Calculated properties

compound; space group; system; theory; remark; result
tetragonal GeO2; -; Tc_{Ge} center, charge 0, spin 3/2, about D2h symmetry, nucleus: O with 2 Ge at 1.86 to 1.89 Å and 1 Tc at 1.97 Å, 1.97 Å from the atom with the most spin, mean of 4 alike; PBEsol on HSE06 geometries; -; "isotropic hyperfine parameter a for ¹⁷O 0.64 MHz; anisotropic part b of the ¹⁷O hyperfine interaction (A∥ = a_iso + 2b) -4.05 MHz; electric quadrupole interaction constant eQV_zz/h of O-17 6.36 MHz; net spin within the atom's Voronoi cell 0.113 electrons"
single W atom adsorbed on a pseudomorphic Pd bilayer on Cu(100); -; -; r2SCAN+rVV10; "this method missed its lab check on metal adatoms; a lower site may have been missed; the added element's arrangement is assumed; one such structure, met by chance"; adsorption energy from the isolated gas-phase atom, surface-incorporated or rearranged configuration -10.334 eV
Mg,Mo-codoped polar orthorhombic HfO2 (Pca2₁) with 6.25% Mg and 6.25% Mo on the cation sites; -; cell and ions relaxed to zero stress, single Hf28Mg2Mo2O64 SQS cell, single-domain state, 1 along the long axis, 3 along P measured from the fluorite phase; LDA; not checked against measurements; "stiffness matrix element C44 88 GPa; stiffness matrix element C55 90 GPa; stiffness matrix element C66 127 GPa"
HfN; #225; interstitial Ar diffusion, at the energy minimum Ar displaces one N atom and sits on its lattice site; PBEsol on rescaled r2SCAN geometries; "not checked against measurements; the small cell strains the interstitial, raising its energy; the small cell strains the saddle, raising its energy"; "migration barrier for 3D diffusion without ZPE correction 1.74 eV; activation energy for three-dimensional migration including r2SCAN zero-point energy 1.73 eV"
bare Ru(0001); -; ordered monolayer of the alkyne C12H5F17 (R-C≡CH → RCC* + ½ H2, R = 1H,1H,2H,2H-perfluorodecyl), 2.27 molecules per nm², 1 per cell; r2SCAN+rVV10 on rev-vdW-DF2 geometries; "this kind of calculation missed its lab check; such changes were mostly too negative"; coating-induced work function change 0.22 eV
interstitial H near SiO2-covered polar faces of GaN; -; 1.8 Å into a-SiO2, interface 1 = Ga-face (0001) GaN in contact with SiO2, 1 O bonding in the +1 charge state, 1 Si bonding in the -1 charge state, Fermi energy at the GaN VBM, H2 molecules as reference; r2SCAN; "one site in one model; includes a wider rearrangement of the stack; the H stays a proton, with its electrons on the stack's own atoms; not checked against measurements"; formation energy, charge state 0 1.52 eV
gaseous AcOMe; -; name: methyl acetate; binary-encounter-Bethe (BEB) theory on G0W0 levels//ωB97X-D3(BJ); not checked against measurements; "electron-impact ionisation rate coefficient for Maxwellian electrons at kT = 2 eV 1.1e-16 m³/s; electron-impact ionisation rate coefficient for Maxwellian electrons at kT = 3 eV 1.2e-15 m³/s; electron-impact ionisation rate coefficient for Maxwellian electrons at kT = 5 eV 9.8e-15 m³/s; electron-impact ionisation rate coefficient for Maxwellian electrons at kT = 10 eV 6.1e-14 m³/s"
α-cristobalite SiO2(101) with 4.9 single silanols per nm²; -; reaction O-H* + BH3 → O-BH2* + H2 (first ligand exchange), 1.63 nm² cell; r2SCAN+rVV10; not checked against measurements; "adsorption energy prior to reaction (negative values indicate binding) -0.90 eV; E(separated products) − E(separated reactants) -1.35 eV; net energy change for adsorption plus surface reaction, starting from separated reactants and excluding product desorption -1.42 eV; desorption energy of the gas-phase product 0.08 eV"
the reaction CH2C(O)O* → CHC(O)O* + H* on Ir(100); -; -; rev-vdW-DF2; this method missed its lab check; activation barrier relative to the adsorbed reactant 0.53 eV
amorphous In-Zn oxide (In:Zn = 2:1); -; In atom (bonded to 6 O at 2.12 to 2.52 Å), defect-free, quenched sample 8; LAK on r2SCAN geometries; "such values missed their lab check, which had only other elements; a learned potential made the glass; the sign means little, as η is near 1"; ¹¹⁵In NQCC (C_Q) 105 MHz
reaction ScCp2Cl(g) + 8/3 SiH3Cl(g) → ScSi(s) + 1/6 SiCl4(g) + 2 CpH(g) + 3/2 SiCl2(g) + 3 H2(g); -; -; RPBE//rev-vdW-DF2; this method missed its lab check, putting depositions too far uphill; "reaction energy (electronic) 3.47 eV; Gibbs reaction energy at 200 °C, all gases at 1 bar each 1.54 eV; Gibbs reaction energy at 300 °C, all gases at 1 bar each 1.16 eV; Gibbs reaction energy at 400 °C, all gases at 1 bar each 0.78 eV"
(0001)-oriented wurtzite Ga0.67Sc0.33N between shorted (111)-oriented palladium electrodes; -; single-domain ordered-alloy slab with 8 cation planes, minority cations forming zigzag chains, fcc palladium strained to fit the slab, atomically abrupt interfaces; RPBE on r2SCAN+rVV10 geometries; the same calculation in HSE06 missed its lab check; "electron barrier height for polarization directed away from the interface 2.06 eV; n-type SBH (polarization into the interface) 1.91 eV; hole barrier height for polarization directed away from the interface 1.11 eV; hole injection barrier at the electrode to which the polarization points 1.27 eV"
RuTi; Pm-3m; dissolved Mg, rich limits set by the pure elements or spontaneous vacancies, ignoring other compounds; PBEsol on r2SCAN geometries; "the same calculation in r2SCAN missed its lab check; this route is in doubt"; "Q (V_Ru mechanism, equilibrium, Ru-rich, from the most stable site) 9.50 eV; equilibrium activation energy for diffusion by the Ru vacancy mechanism, relative to its most stable site (Ti-rich limit) 5.30 eV"
SiO2 on the polar faces of 4H-SiC; -; "O atom (bonded to 2 Si at 1.61 to 1.62 Å with an angle of 157°; 3.3 Å from the defect's centre; 2.2 Å into the amorphous SiO2 from the interface at the C face (000-1) of 4H-SiC) at a C dangling bond (backed by three Si) with added Cl (charge 0; 0.1 Å into the 4H-SiC from the interface at the C face (000-1) of 4H-SiC) in a stack"; HSE06; one small model of the interface; oxygen partial atomic charge (IAO scheme, ground state) -0.91 e
Ga dangling bond with three N back-bonds where Ge replaces the Ga, near the SiO2/Al0.25Ga0.75N interface on the polar faces; -; interface 1: metal-face Al0.25Ga0.75N(0001)/SiO2, 0.5 Å into Al0.25Ga0.75N; TASK; "one site in one model; one charge is only metastable; the carrier is trapped on other atoms nearby; the same calculation in HSE06 missed its lab check"; thermodynamic charge transition level ε(-1/-2) referenced to the Al0.25Ga0.75N valence band maximum 3.89 eV
pristine Ag(111); -; ordered monolayer of the thiol C11H25NS (R-SH → RS* + ½ H2, R = 11-aminoundecyl), 5.56 molecules/nm², 2 per cell; rev-vdW-DF2; "this kind of calculation missed its lab check; without the metal adatoms that real thiolates bind"; ML thickness (top atom of uncoated substrate to top atom of film, leaving out H) 16.8 Å
ordered Hf0.5Zr0.5O2; #7; W_{Hf}-La_{Hf}, polar orthorhombic phase, Hf and Zr in alternate (001) planes, charge -1, spin 1, about C1 symmetry, nucleus: W with 7 O at 2.02 to 2.19 Å, part of the defect and with the most spin; PBEsol on HSE06 geometries; "transition-metal guests' couplings missed their lab check; the orbital term is left out, and may be large; the isotropic part lacks core polarization"; axial part b of the tungsten-183 hyperfine interaction (A∥ = a_iso + 2b) 7.90 MHz
hydroxylated m-ZrO2(-111) (4.5 bridging OH nm⁻²); -; reaction O-H* + Zr(OtBu)4 → O-Zr(OtBu)3* + tBuOH (first ligand exchange), simulation box cross-sectional area: 1.33 nm2; r2SCAN+rVV10; -; "E_HOMO − E_vac of the slab before the reaction step -6.53 eV; energy of the slab's lowest unoccupied state relative to the vacuum level before reaction -2.10 eV; surface-normal dipole of the simulation cell at the TS minus that of the surface before reaction (positive outwards) 0.61 e Å"
TiN(111), with a full layer of NH in the places of the next N; -; band of the skeletal bend at Mo bonded to Cl, N and two O (one mode per cell) at the reacting site after the step N-H* + MoO2Cl2 → N-MoO2Cl* + HCl, 0.9 nm² cell; PBEsol; "such values missed their lab check in r2SCAN+rVV10; an idealized termination; the product may have lower forms"; harmonic vibrational frequency 308 1/cm
Pmc21 MgZnO2 doped with 1.3×10^21 cm^-3 In on Mg sites (6.25% substitution); -; neutral dopants arranged periodically in an ordered alloy, fixed undoped r2SCAN cell, without spin-orbit interaction; r2SCAN; the same calculation in HSE06 missed its lab check; "calculated Δ(EC − EV) of the pristine host with the same density n of jellium-compensated electrons -0.030 eV; optical gap widening in a charged cell of the undoped host with as many extra electrons and a uniform positive background 1.085 eV; optical effective mass of the undoped host with the same number of electrons added in a jellium background 0.505 m0; bare plasma energy of the jellium-doped host at the same electron density 1.90 eV"
Si–O bond cleavage in SiF3-OSiH3 (SiO2 cluster model) by acetic acid in aqueous solution; -; explicit solvation by 3 further H2O, 1 mol dm⁻³ etchant, by an associative mechanism; PBE0-D3(BJ)/SMD//B3LYP-D4; this method missed its lab check; "ΔG(separated reactants → adduct IM3) at 25 °C 39.5 kJ/mol; TS4 Gibbs energy ΔG referenced to the separate reactants at 25 °C (Si–O bond rupture) 57.9 kJ/mol; relative Gibbs energy of the post-reaction complex (25 °C, separated reactants as zero) 33.7 kJ/mol"
hydroxylated α-Al2O3(0001) (15.3 bridging OH/nm²); -; Ta atom (bonded to 4 N, and to O of the surface) of intact adsorbed Ta(NtBu)(NMe2)3, 0.73 nm⁻² coverage; PBEsol ΔSCF on r2SCAN+rVV10 geometries; "its lab check passed, but had no case like this; its calibration, in a metal, may not carry over; less sure for a transition metal in a compound"; Ta 4f7/2 BE (vs. E_vac of the adsorbate-free surface, one-point calibration to experiment) 28.08 eV
amorphous In-Ga-Zn oxide (In:Ga:Zn = 1:1:2); -; "O atom (neighbours Ga at 1.84 Å (which has 4 O), Zn at 1.89 Å (4 O), In at 2.12 Å (5 O); 2.64 Å from the defect) at interstitial H (charge -1; as H on metal; nearest metals Zn at 1.7 Å, In at 2.0 Å, In at 2.8 Å, Zn at 3.1 Å and Ga at 3.4 Å)"; LAK on r2SCAN geometries; "such values missed their lab check; a learned potential made the glass; usually not the lowest form at this charge"; "electric quadrupole coupling constant C_Q of the O-17 nucleus 5.21 MHz; asymmetry ηQ of the quadrupole coupling tensor 0.51"
hexagonal La2O3(0001) surface, bare; -; "etch step *LaBr2 + HBr(g) → *LaBr2-Br + H (on 1 O), where Br is shared with La (HBr splitting its H-Br bond; once the site has reacted with 2 HBr), simulation box with 1.20 nm² in-plane area"; r2SCAN+rVV10; charges from the smooth valence density; total Bader charge of the gas-derived atoms in the adsorbed product state -0.09 e
activated complex in the gas-phase protolytic reaction between In(CH3)2(NH2) and NH3 that yields In(CH3)(NH2)2 and CH4; -; reaction path with spin multiplicity 1; ωB97X-D3(BJ); -; "absolute value of the imaginary frequency 1594 1/cm; Hirshfeld fragment charge (first reactant) 0.03 e"
zinc-blende ZnSe; F-43m; In on Zn's site, in its lowest form at each charge; r2SCAN; not checked against measurements; "relaxation volume in charge state +1 with the Fermi level at the valence band maximum 15.0 Å^3; relaxation volume ΔV_rel of the +1 charge state, Fermi energy at the conduction band edge 25.5 Å^3; strain derivative of the defect formation energy, dE_f/dε, for biaxial tension in the (001) plane, q = +1, EF at the VBM -50 meV/%; formation energy strain slope, uniaxial tension ∥ [110], q = +1, EF − E_VBM = 0 -25 meV/%"
amorphous indium gallium zinc oxide with an atomic ratio of In:Ga:Zn = 1:3:6; -; "O atom (bonded to 2 Ga and 2 Zn; 3.36 Å from the defect) at an O vacancy (charge +2; the missing O was bonded to 1 Ga and 3 Zn; nearest metals Zn at 2.0 Å, Zn at 2.0 Å, Ga at 2.2 Å, Zn at 2.8 Å and Ga at 3.0 Å)"; HSE06 on r2SCAN geometries; "such values missed their lab check; a learned potential made the glass; includes a lasting rearrangement of the glass"; electric quadrupole coupling constant C_Q of the O-17 nucleus -2.84 MHz
oxygen vacancy with added chlorine near the interface between Si4O5N2 and (001) silicon; -; 0.3 Å deep in a-Si4O5N2, measured from interface 1; HISS; "one site in one model; its depth differs with its charge; not checked against measurements"; "Eb(Cl) at constant q = 0 (vs. free Cl atom, Eb > 0 means bound) 2.01 eV; binding energy relative to an isolated Cl atom with the Fermi level at Si midgap (positive = bound) 2.01 eV"
β-Ga2O3(-201) capped with amorphous Al2O3; -; "O atom (bonded to 3 Ga at 1.86 to 1.96 Å; 3.0 Å from the defect's centre; 3.1 Å into the β-Ga2O3 from the interface) at an O vacancy (charge 0; 3.1 Å into the β-Ga2O3 from the interface) in a stack"; HSE06 ΔSCF; "atoms' shifts narrowly missed their lab check; one small model of the interface; the glass has partly ordered"; O 1s core-level binding-energy shift vs. the mean line in undefected β-Ga2O3 -0.28 eV
B at the Σ9 (221)[1-10] symmetric tilt grain boundary in bcc W; -; one solute atom per 0.90 nm²; RPBE; the same calculation in r2SCAN missed its lab check; ΔE_seg for the lowest-energy segregation site, bulk W interstitial reference (negative = attractive) -3.22 eV
hydrogen transfer to the surface (CH3C(CH3)CH3* → CH3C(CH2)CH3* + H*) on tetragonal WSi2(112) with Si termination and an initial Si adatom density of 14.5 nm⁻²; -; slab area 1.24 × 10⁻¹⁴ cm² per cell; rev-vdW-DF2; "this method missed its lab check on clean surfaces' barriers; the surface itself rearranges; an adsorbed state may be short-lived; the layer rearranges into a lower form than its reference; the search may have missed a lower arrangement of the layer"; transition-state energy relative to the separately adsorbed products 2.34 eV
InGaZnO4; P2/m; vacancy of O, Ga and Zn ordered in rows, charge +1, spin 1/2, on the O site with 3 In and 1 Zn at a mean 2.12 Å, about Cs symmetry, nucleus: Ga with 5 O at 1.86 to 2.13 Å, 3.59 Å from the atom with the most spin, mean of 2 alike; r2SCAN on HSE06 geometries; "this charge is never the stable one; the isotropic part lacks core polarization; in a test radical the isotropic part was over 25% off the all-electron value"; "⁶⁹Ga isotropic hyperfine coupling 58.3 MHz; dipolar hyperfine coupling T(⁶⁹Ga) (A∥ = A_iso + 2T) 1.33 MHz"